DFT results

| crystal | system | method | remark | log10 of the net rate per site in s⁻¹, ignoring competing reactions (250 °C) | log10 of the net rate per site in s⁻¹, ignoring competing reactions (400 °C) | log10 of the net rate per site in s⁻¹, ignoring competing reactions (550 °C) |
|---|---|---|---|---|---|---|
| OH-terminated amorphous SiO2 (4.1 OH nm⁻²) | reaction O-H* + MoOCl4 → O-MoOCl3* + HCl at a full inhibitor layer of ethanol (bound by EtOH + OH* → C2H5O* + H2O; 3.4 per nm²), less one molecule per cell,, 1.45 nm² supercell, gas pressure 10 Pa | transition-state theory on optB88-vdW//r²SCAN+rVV10 | not checked against measurements; an unconfirmed saddle; one patch of a glass that a learned potential made; the separated products may be too high; the slab has a lower form; with estimated vibrations | 1.5 | 0.9 | 0.5 |